First-principles data

[DFT-LDA] AgGaHfPd in F-43m: electronic density of states near the Fermi level (within about 0.2 eV) = 0.374 states/eV per atom, avg. Fermi velocity vF = 5.546 10⁵ m/s